interstitial H near the interface of amorphous La2O3 on amorphous SiO2, 2.4 Å into the amorphous SiO2 from interface 1, bonded to 1 O at charge +1, bonded to 1 Si at charge -1 / TASK (remark: one site in one model; includes a wider rearrangement of the stack; not converged with the cell's size; the same calculation in HSE06 missed its lab check) / (+1/-1) charge transition level above the a-La2O3 VBM: 2.39 eV